First-principles data

| crystal | space group | theory | B0 [GPa] |
|---|---|---|---|
| PdNi2Ge2Si | P4mm | DFT (PBEsol) | 149 |